With DFT (PBE), we obtain for a zincblende indium phosphide(110) slab (t_film = 12.6 Å) a mean distance to the nearest neighbour of 2.558 Å, a distance between the film's outermost nuclei of 11.00 Å and a shortest distance between two atoms of 2.540 Å.

With LDA (VWN), we obtain for Ge replacing Cu in NiCu in Pm-3m, No. 221 (x_Ge = 12.5%) a density of states within about 0.4 eV of the Fermi level of 0.663 states/eV per atom.